First-principles data

Crystal & Symmetry & Theory & Result & measured \\
\hline
TaPtLaO6 & P312 & DFT (r2SCAN) & bulk modulus B0 151 GPa & - \\
orthorhombic indium orthovanadate & - & r²SCAN+rVV10 & density 4.77 g/cm^3; E_hull (compound itself excluded from the hull) -57 meV/atom; E_coh per atom 5.48 eV atom⁻¹ & InVO4 (phase not stated): density 4.61 g/cm³ (crystalline phase) \\
SnFeIr2 & P4/mmm & DFT (r2SCAN) & maximum on-site magnetic moment 3.39 Bohr magnetons; μ_0M_s 0.00 T; magnitude of the spin polarisation of the Fermi-level density of states 0.00 %; energetic preference for ferromagnetism over the lowest-lying alternative ordering -69 meV per magnetic atom & - \\
LiNi3 & Pm-3m & DFT (r2SCAN) & bulk modulus B0 148 GPa & - \\